First-principles data

amorphous 1:1:4 indium-gallium-zinc oxide, In atom (with a share of the trapped electrons; neighbours O at 2.10, 2.17, 2.25 and 2.38 Å; nearest metal In at 2.81 Å; 2.42 Å from the defect) at an O vacancy holding one H (charge -1; as H on metal; the missing O was bonded to 1 In, 1 Ga and 2 Zn; nearest metals Ga at 1.9 Å, Zn at 2.1 Å, In at 2.4 Å, Zn at 2.6 Å and In at 3.3 Å) | r2SCAN ΔSCF (remark: not checked against measurements; a learned potential made the glass; it may ionize in a larger cell; metals trap two of the electrons, and in HSE06 such forms are almost never as stable as charge +1; without the cell's charged background, about 0.2 eV higher per unit of positive charge) | ΔBE(In 3d) relative to the In mean in the defect-free film -0.79 eV
non-crystalline In-Ga oxide of metal composition In:Ga = 3:1, In atom (neighbours O at 2.05, 2.06, 2.11 and 2.23 Å; H at 2.10 Å; nearest metal In at 3.30 Å; 2.1 Å from the defect) at an O vacancy holding two H (charge +2; as one H on metal and a hydroxyl; the missing O was bonded to 4 In; nearest metals In at 2.2 Å, In at 2.2 Å, In at 2.2 Å, In at 2.7 Å and In at 3.8 Å) | LAK ΔSCF on r2SCAN geometries (remark: not checked against measurements; a learned potential made the glass; without the cell's charged background, about 0.2 eV higher per unit of positive charge) | ΔBE(In 3d) relative to the In mean in the defect-free film 0.58 eV
amorphous SiO2 on amorphous InGaZnO4 (model 2), In atom (bonded to 4 O at 2.03 to 2.22 Å; 2.9 Å from the defect's centre; 5.7 Å into the amorphous InGaZnO4 from the other interface) at an O vacancy with added Cl (charge +1; 6.4 Å into the amorphous InGaZnO4 from the interface) in a stack | HSE06 ΔSCF (remark: atoms' shifts narrowly missed their lab check; one small model of the interface; includes a wider rearrangement of the stack) | ΔE$_{B}$(In 3d) relative to the same atom in the defect-free system -0.15 eV
amorphous 5:1:6 indium-gallium-zinc oxide, In atom (with a share of the trapped electrons; neighbours O at 2.09, 2.25 and 2.32 Å; H at 2.21 Å; nearest metal In at 2.88 Å; 1.92 Å from the defect) at an O vacancy with one H 2.5 Å away (charge -1; as H on metal; the missing O was bonded to 3 In; the metals nearest to the vacant site are In at 1.9 Å, In at 2.2 Å, In at 2.4 Å, In at 2.5 Å and Ga at 3.6 Å) | LAK ΔSCF on r2SCAN geometries (remark: not checked against measurements; a learned potential made the glass; it may ionize in a larger cell; metals trap two of the electrons, and in HSE06 such forms are almost never as stable as charge +1; includes a lasting rearrangement of the glass; without the cell's charged background, about 0.2 eV higher per unit of positive charge) | ΔBE(In 3d) relative to the In mean in the defect-free film -0.11 eV
InP, Ga-on-P substitution (Ga$_{\mathrm{P}}$), charge +4, atom: In with 3 P at 2.49 to 2.55 Å and 1 Ga at 3.07 Å, 3.0 Å from the defect | HSE06 ΔSCF on r2SCAN geometries (remark: such values missed their lab check, which had only other elements; one k-point can split like atoms by about 0.3 eV) | binding-energy shift of the In 3d photoemission peak from its position in the defect-free material 1.44 eV
amorphous In-Ga-Zn oxide (In:Ga:Zn = 5:1:3), In atom (with a share of the trapped electrons; neighbours O at 2.07, 2.20, 2.30 and 2.44 Å; nearest metal In at 2.90 Å; 1.64 Å from the defect) at an O vacancy with one H 2.5 Å away (charge -1; as H on metal; the missing O was bonded to 3 In and 1 Zn; the metals nearest to the vacant site are In at 1.6 Å, In at 1.8 Å, Zn at 2.7 Å, In at 2.7 Å and In at 3.3 Å) | LAK ΔSCF on r2SCAN geometries (remark: not checked against measurements; a learned potential made the glass; metals trap two of the electrons, and in HSE06 such forms are almost never as stable as charge +1; without the cell's charged background, about 0.2 eV higher per unit of positive charge) | ΔBE(In 3d) relative to the In mean in the defect-free film -0.07 eV
amorphous 2:1:3 indium-gallium-zinc oxide, In atom (with a share of the trapped electrons; neighbours O at 2.06, 2.09, 2.14 and 2.24 Å; nearest metal Zn at 3.13 Å; 2.09 Å from the defect) at an O vacancy (charge 0; the missing O was bonded to 3 In and 1 Zn; nearest metals Zn at 1.9 Å, In at 1.9 Å, In at 2.1 Å, In at 2.3 Å and Ga at 3.3 Å) | r2SCAN ΔSCF (remark: not checked against measurements; a learned potential made the glass) | ΔBE(In 3d) relative to the In mean in the defect-free film -0.10 eV
non-crystalline In-Zn oxide of metal composition In:Zn = 1:3, In atom (neighbours O at 2.08, 2.10, 2.17 and 2.27 Å; H at 1.81 Å; nearest metal Zn at 3.22 Å; 1.81 Å from the defect) at an O vacancy holding two H (charge +2; as one H on metal and a hydroxyl; the missing O was bonded to 1 In and 3 Zn; nearest metals In at 1.9 Å, Zn at 2.2 Å, Zn at 2.2 Å, Zn at 2.3 Å and In at 3.3 Å) | r2SCAN ΔSCF (remark: not checked against measurements; a learned potential made the glass; without the cell's charged background, about 0.2 eV higher per unit of positive charge) | ΔBE(In 3d) relative to the In mean in the defect-free film 0.33 eV
amorphous 3:1:2 indium-gallium-zinc oxide, metal with a share of the trapped electrons at an O vacancy holding one H (charge -1; with two electrons trapped on metals) | LAK ΔSCF on r2SCAN geometries (remark: not checked against measurements; a learned potential made the glass; without the cell's charged background, about 0.2 eV higher per unit of positive charge; most sites may ionize in a larger cell; some sites aren't minima in HSE06; some sites include a lasting rearrangement of the glass; most sites are probably less stable than at charge +1) | mean shift in In 3d core-electron binding energy (ΔCEBE) across 28 sites where the atom is indium, measured from that element's average in the defect-free film -0.46 eV | lowest In 3d chemical shift from the mean indium binding energy in the defect-free film (28 sites where the atom is indium) -1.27 eV | maximum ΔE$_{B}$(In 3d) over 28 In-occupied sites, referenced to the mean for In in the defect-free film 0.19 eV | In 3d BE shift vs. the defect-free film's In mean (average of the 10 sites with 3 O as bonded neighbors) -0.53 eV | In 3d BE shift vs. the defect-free film's In mean (average of the 6 sites with 4 O as bonded neighbors) -0.35 eV | average In 3d binding energy of the 4 sites bonded to 4 O and 1 H minus the average for In in the defect-free film -0.67 eV
amorphous 1:1:2 indium-gallium-zinc oxide, In atom (with a share of the trapped electrons; neighbours O at 2.16, 2.18, 2.19 and 2.38 Å; nearest metal In at 2.86 Å; 2.07 Å from the defect) at an O vacancy with one H 3.1 Å away (charge -1; as H on metal; the missing O was bonded to 1 In, 1 Ga and 2 Zn; the metals nearest to the vacant site are In at 1.7 Å, In at 2.1 Å, Zn at 2.2 Å, Ga at 2.7 Å and Zn at 3.2 Å) | LAK ΔSCF on r2SCAN geometries (remark: not checked against measurements; a learned potential made the glass; metals trap two of the electrons, and in HSE06 such forms are almost never as stable as charge +1; includes a lasting rearrangement of the glass; without the cell's charged background, about 0.2 eV higher per unit of positive charge) | ΔBE(In 3d) relative to the In mean in the defect-free film -0.36 eV
ZnSe, In-on-Zn substitution neighboring interstitial H (In$_{\mathrm{Zn}}$–H$_{\mathrm{i}}$), charge 0, atom: In with 1 H at 1.81 Å and 4 Se at 2.63 to 2.84 Å, part of the defect | HSE06 ΔSCF on r2SCAN geometries (remark: such values missed their lab check, which had only other elements) | In 3d core-level shift with respect to In_Zn in the +1 charge state -1.06 eV
amorphous 10:1:1 indium-gallium-zinc oxide, In atom (with a share of the trapped electrons; neighbours O at 2.15, 2.21, 2.27, 2.36 and 2.36 Å; nearest metal In at 2.74 Å; 2.72 Å from the defect) at interstitial H (charge -1; as a hydroxyl; nearest metals Ga at 2.4 Å, In at 2.6 Å, In at 2.7 Å, In at 2.7 Å and In at 3.2 Å) | LAK ΔSCF on r2SCAN geometries (remark: not checked against measurements; a learned potential made the glass; metals trap two of the electrons, and in HSE06 such forms are almost never as stable as charge +1; includes a lasting rearrangement of the glass; without the cell's charged background, about 0.2 eV higher per unit of positive charge) | ΔBE(In 3d) relative to the In mean in the defect-free film 0.00 eV
amorphous In$_{2}$O$_{3}$, random atom, defect-free | LAK ΔSCF on r2SCAN geometries (remark: not checked against measurements; a learned potential made the glass) | In 3d core-level shift (CLS) averaged over 14 sites and referenced to the mean In binding energy in the defect-free film 0.01 eV | In 3d chemical shift with respect to the average In 3d binding energy in the defect-free film, lowest of 14 sites -0.32 eV | In 3d BE shift vs. the defect-free film's In mean (highest of 14 sites) 0.32 eV | 1-sigma scatter of the indium 3d core-electron binding energy shift (ΔCEBE) across 14 sites 0.18 eV | O 1s core-level shift (CLS) averaged over 56 sites and referenced to the mean O binding energy in the defect-free film 0.02 eV | O 1s chemical shift with respect to the average O 1s binding energy in the defect-free film, lowest of 56 sites -0.60 eV
amorphous 4:2:3 indium-gallium-zinc oxide, In atom (neighbours O at 2.06, 2.10, 2.11, 2.11 and 2.28 Å; nearest metal Zn at 2.99 Å; 2.26 Å from the defect) at an O vacancy (charge +2; the missing O was bonded to 4 In; nearest metals In at 2.3 Å, In at 2.5 Å, In at 2.6 Å, Zn at 3.2 Å and In at 3.4 Å) | LAK ΔSCF on r2SCAN geometries (remark: not checked against measurements; a learned potential made the glass; without the cell's charged background, about 0.2 eV higher per unit of positive charge) | ΔBE(In 3d) relative to the In mean in the defect-free film -0.10 eV
a-Al$_{2}$O$_{3}$ on bixbyite-type In$_{2}$O$_{3}$(001), In atom (bonded to 4 O at 2.15 to 2.27 Å and 1 In at 2.82 Å; 2.2 Å from the defect's centre; 1.3 Å into the bixbyite In2O3 from the interface) at an O vacancy (charge 0; 0.1 Å into the amorphous Al2O3 from the interface) in a stack | r2SCAN ΔSCF on HSE06 geometries (remark: atoms' shifts narrowly missed their lab check; one small model of the interface; includes a wider rearrangement of the stack) | ΔE$_{B}$(In 3d) relative to the same atom in the defect-free system -0.37 eV
amorphous 3:1:1 indium-gallium-zinc oxide, In atom (with a share of the trapped electrons; neighbours O at 2.10, 2.12 and 2.21 Å; nearest metal Ga at 2.85 Å; 1.4 Å from the defect) at an O vacancy (charge 0; the missing O was bonded to 1 In and 2 Ga; nearest metals In at 1.4 Å, Ga at 1.8 Å, Ga at 2.3 Å, In at 3.5 Å and In at 3.5 Å) | LAK ΔSCF on r2SCAN geometries (remark: not checked against measurements; a learned potential made the glass; it may ionize in a larger cell) | ΔBE(In 3d) relative to the In mean in the defect-free film -0.73 eV
amorphous 1:4:1 indium-gallium-zinc oxide, In atom (with a share of the trapped electrons; neighbours O at 2.15, 2.16, 2.19, 2.39 and 2.43 Å; nearest metal In at 2.84 Å; 3.07 Å from the defect) at interstitial H (charge -1; as a hydroxyl; nearest metals Zn at 2.7 Å, In at 2.7 Å, In at 3.1 Å, Zn at 3.2 Å and Ga at 3.3 Å) | HSE06 ΔSCF on r2SCAN geometries (remark: not checked against measurements; a learned potential made the glass; metals trap two of the electrons, and in HSE06 such forms are almost never as stable as charge +1; without the cell's charged background, about 0.2 eV higher per unit of positive charge) | ΔBE(In 3d) relative to the In mean in the defect-free film -0.22 eV
non-crystalline In-Zn oxide of metal composition In:Zn = 2:1, In atom (with a share of the trapped electrons; neighbours O at 2.09, 2.23, 2.28 and 2.32 Å; nearest metal Zn at 3.12 Å; 2.8 Å from the defect) at interstitial H (charge -1; as a hydroxyl; nearest metals In at 2.4 Å, In at 2.6 Å, Zn at 2.7 Å, Zn at 2.7 Å and In at 2.8 Å) | HSE06 ΔSCF on r2SCAN geometries (remark: not checked against measurements; a learned potential made the glass; it may ionize in a larger cell; metals trap two of the electrons, and in HSE06 such forms are almost never as stable as charge +1; without the cell's charged background, about 0.2 eV higher per unit of positive charge) | ΔBE(In 3d) relative to the In mean in the defect-free film -1.25 eV
amorphous 3:2:1 indium-gallium-zinc oxide, In atom (neighbours O at 2.09, 2.12, 2.21, 2.33 and 2.45 Å; H at 1.85 Å; nearest metal Zn at 3.10 Å; 1.85 Å from the defect) at interstitial H (charge -1; as H on metal; nearest metals In at 1.9 Å, In at 1.9 Å, Zn at 2.3 Å, In at 2.7 Å and Ga at 3.3 Å) | r2SCAN ΔSCF (remark: not checked against measurements; a learned potential made the glass; usually not the lowest form at this charge; without the cell's charged background, about 0.2 eV higher per unit of positive charge) | ΔBE(In 3d) relative to the In mean in the defect-free film 0.33 eV
amorphous 4:1:1 indium-gallium-zinc oxide, In atom (with a share of the trapped electrons; neighbours O at 2.19, 2.21, 2.24, 2.30 and 2.42 Å; nearest metal In at 2.86 Å; 2.58 Å from the defect) at an O vacancy holding one H (charge -1; as H on metal; the missing O was bonded to 3 In; nearest metals In at 1.4 Å, In at 2.2 Å, In at 2.6 Å, In at 3.6 Å and Ga at 3.8 Å) | r2SCAN ΔSCF (remark: not checked against measurements; a learned potential made the glass; metals trap two of the electrons, and in HSE06 such forms are almost never as stable as charge +1; includes a lasting rearrangement of the glass; without the cell's charged background, about 0.2 eV higher per unit of positive charge) | ΔBE(In 3d) relative to the In mean in the defect-free film -0.21 eV